DFT results

Q: What does SevenNet-l3i5+D3(BJ) (machine-learned potential) give for a sulfur substitutional on nitrogen (SN) (site 3 of 3) in BaSi6N8 in Imm2, No. 44 (1-in-16 replacement)?
A: The substitution energy is 1.32 eV.

Q: What does optB88-vdW give for Zr substituting for Ta in Ta2NbN3 in R32 (1 in 8) (remark: doubtful: it includes the strain energy of another functional's geometry)?
A: The substitution energy is -0.38 eV.

Task: estimate the DFT-PBE result for a cadmium substitutional on indium (CdIn) in CuPt-ordered In0.5Ga0.5As (1-in-7 replacement).
Answer: substitution energy 0.77 eV

Q: What does SevenNet-0 (machine-learned potential) give for an antimony substitutional on tellurium (SbTe) (site 2 of 4) in PbSn4SeTe4 in Fmm2, No. 42 (1-in-12 replacement) (remark: doubtful)?
A: The substitution energy is 0.84 eV.

Q: What does DFT-r2SCAN give for an aluminum substitutional on zinc (AlZn) (10-fold site) in Lu2Zn17 in R-3m, No. 166 (1-in-34 replacement) (remark: doubtful: it includes the strain energy of another functional's geometry)?
A: The substitution energy is 0.06 eV.

Task: estimate the PET-OMat-S (machine-learned potential) result for Sb substituting for Sn (next to 2 Si and 2 Sn) in Si4GeSn3 in P2 (1 in 12).
Answer: substitution energy 0.20 eV

Task: estimate the MACE-MPA-0 (machine-learned potential) result for a cobalt substitutional on indium (CoIn) in ordered Sc0.6In0.4N in C2/m, No. 12 (1-in-6 replacement).
Answer: substitution energy 0.84 eV

Q: What does r2SCAN+D3(BJ) give for an antimony substitutional on tin (SbSn) in ZrSnSSe3 in P3m1, No. 156 (1-in-4 replacement)?
A: The substitution energy is 0.82 eV.

Q: What does PET-OMAD-S (machine-learned potential) give for a niobium substitutional on tantalum (NbTa) in a sheet of TaS2 (tantalum(IV) sulfide) (at an equibiaxial in-plane strain of +4%, 1 of every 12 replaced)?
A: The substitution energy is -0.07 eV.

Task: estimate the DFT-PBE result for a chlorine substitutional on selenium (ClSe) in ordered PbS0.5Se0.5 in R-3m, No. 166 (1-in-7 replacement) (remark: doubtful).
Answer: substitution energy -0.71 eV

Q: What does DFT-PBEsol give for a germanium substitutional on silicon (GeSi) (next to 2 Ni and 4 Pt) in Pt3NiSi4 in Pm, No. 6 (1-in-16 replacement)?
A: The substitution energy is 0.54 eV.

Task: estimate the DFT-r2SCAN result for a silicon substitutional on aluminum (SiAl) (site 3 of 3) in GaAl5N6 in R3, No. 146 (1-in-20 replacement) (remark: doubtful: it includes the strain energy of another functional's geometry).
Answer: substitution energy 3.49 eV

Task: estimate the MACE-MPA-0 (machine-learned potential) result for a substitutional tin dopant (SnSi) (site 2 of 4) in Si (elemental silicon) in P-1, No. 2 (1-in-32 replacement).
Answer: substitution energy 0.34 eV

Task: estimate the MACE-MPA-0 (machine-learned potential) result for a niobium substitutional on hafnium (NbHf) (site 2 of 2) in ordered Hf0.8Ti0.2C in C2/m, No. 12 (1-in-12 replacement).
Answer: substitution energy 0.76 eV

Q: What does SevenNet-0+D3(BJ) (machine-learned potential) give for Ge substituting for In in β-InSe in P63/mmc (1 in 16)?
A: The substitution energy is 0.50 eV.

Q: What does DFT-r2SCAN give for an indium substitutional on silicon (InSi) (site 1 of 5) in ordered WGe0.25Si1.75 in Amm2, No. 38 (1-in-21 replacement)?
A: The substitution energy is 2.22 eV.

Task: estimate the AM05 result for a carbon substitutional on nitrogen (CN) (next to 3 Al and 1 Ga) in ordered Ga0.5Al0.5N in P3m1, No. 156 (1-in-18 replacement) (remark: doubtful: it includes the strain energy of another functional's geometry).
Answer: substitution energy 4.98 eV

Q: What does DFT-PBEsol give for a calcium substitutional on yttrium (CaY) in double perovskite barium yttrium ruthenium oxide (1-in-4 replacement) (remark: doubtful)?
A: The substitution energy is 2.87 eV.

Q: What does DFT-PBEsol give for Cl substituting for F (next to 3 Ca, 6 F and 1 Pb) in Ca3PbF8 in Cmmm (1 in 16) (remark: doubtful: it includes the strain energy of another functional's geometry)?
A: The substitution energy is 3.09 eV.

Task: estimate the DFT-PBEsol result for a gold substitutional on silver (AuAg) (next to 10 Ag and 2 Al) in AgAl in P2/m, No. 10 (1-in-16 replacement) (remark: doubtful: it includes the strain energy of another functional's geometry).
Answer: substitution energy -0.24 eV

Task: estimate the DFT-PBEsol result for a lanthanum substitutional on yttrium (LaY) in YSb (yttrium monoantimonide) in F-43m, No. 216 (1-in-16 replacement).
Answer: substitution energy -0.10 eV

Q: What does DFT (LDA) give for a boron substitutional on carbon (BC) in Cs2PdC2 in P-3m1, No. 164 (1-in-12 replacement) (remark: doubtful)?
A: The substitution energy is 1.55 eV.

Task: estimate the PBE+D3(BJ) result for an iron substitutional on molybdenum (FeMo) in ordered NbW0.5Mo0.5S4 in Pmm2, No. 25 (1-in-4 replacement) (remark: doubtful).
Answer: substitution energy 1.16 eV

Task: estimate the DFT (LDA) result for a mercury substitutional on gallium (HgGa) (site 1 of 3) in ordered Ga0.5Al0.5As in P1, No. 1 (1-in-6 replacement).
Answer: substitution energy 1.47 eV

Q: What does DFT-r2SCAN give for a strontium substitutional on barium (SrBa) in BaFe2PAs in I4mm, No. 107 (1-in-5 replacement)?
A: The substitution energy is 0.23 eV.

Q: What does DFT-r2SCAN give for As substituting for Si (site 2 of 2) in Ge3Si in P3m1 (1 in 8) (remark: doubtful: it includes the strain energy of another functional's geometry)?
A: The substitution energy is 0.37 eV.

Task: estimate the DFT-PBEsol result for an antimony substitutional on germanium (SbGe) in SiGeN2O in P21, No. 4 (1-in-6 replacement) (remark: doubtful: it includes the strain energy of another functional's geometry).
Answer: substitution energy 3.34 eV

Task: estimate the TPSS result for an arsenic substitutional on sulfur (AsS) (next to 3 Mo) in TiMoS4 in P-6m2, No. 187 (1-in-16 replacement) (remark: doubtful: it includes the strain energy of another functional's geometry).
Answer: substitution energy 1.68 eV

Task: estimate the LAK result for a nitrogen substitutional on oxygen (NO) in PdCoOS in R3m, No. 160 (1-in-7 replacement) (remark: doubtful: it includes the strain energy of another functional's geometry).
Answer: substitution energy 3.63 eV

Q: What does PET-OMat-S (machine-learned potential) give for a zinc substitutional on aluminum (ZnAl) in In3Al3SbP2As3 in P31m, No. 157 (1-in-9 replacement)?
A: The substitution energy is 0.57 eV.

Q: What does DFT (LDA) give for a phosphorus substitutional on germanium (PGe) in ordered Ge0.125Si0.875 in Pm, No. 6 (1-in-4 replacement) (remark: doubtful: it includes the strain energy of another functional's geometry)?
A: The substitution energy is 0.15 eV.

Task: estimate the DFT (LDA) result for Cl substituting for S (site 2 of 3) in WMoS3Te in P3m1 (1 in 12) (remark: doubtful: it includes the strain energy of another functional's geometry).
Answer: substitution energy 0.96 eV